Within HSE06 hybrid DFT, Nd₅LiS₈ (space group No. 82) (remark: 4f moments left out) is found to have a net magnetic moment μ of 0.00 Bohr magnetons per atom.
Within r2SCAN meta-GGA, BaGe3SiO9 (space group P-6c2) is found to have a net magnetic moment μ of 0.00 Bohr magnetons per atom.